First-principles data

Crystal; Symmetry; Theory; Mean atomic volume [Å^3/atom]
LiCrVCl6 (lithium chromium vanadium chloride); Fdd2; PBE; 22.5